First-principles data

## LaLuNbO₈Ta (space group P2, monoclinic)
PBEsol results
avg. distance from Lu to its 8 NNs: 2.362 Å
avg. distance from La to its 8 NNs: 2.453 Å

## Lu₂NbO₈Ta (space group P2, monoclinic)
PBEsol results
avg. distance from Lu to its 8 NNs: 2.317 Å